Computed values

compound, symmetry, case, functional, theoretical band gap [eV]
orthorhombic Pd₂Al (001) surface, No. 62, 7.8 Å thick, DFT-r2SCAN, 0.0